First-principles data

We ran r2SCAN on a H_N center in beta-Si3N4 (N site at 2c on the 3-fold axis, defect charge -2, H off-site, resembling an interstitial adjacent to a vacancy) and found that its distance from H to Si (the nearest Si among the neighbors of H and of its starting site) is 1.58 Å, its stretching force constant between H and Si (the nearest Si among the neighbors of H and of its starting site) is 6.6 eV/Å², its distance from H to Si (the 2nd nearest Si among the neighbors of H and of its starting site) is 1.67 Å, its stretching force constant between H and Si (the 2nd nearest Si among the neighbors of H and of its starting site) is 1.9 eV/Å², its distance from H to N (the nearest N among the neighbors of H and of its starting site) is 2.16 Å and its stretching force constant between H and N (the nearest N among the neighbors of H and of its starting site) is 3.7 eV/Å².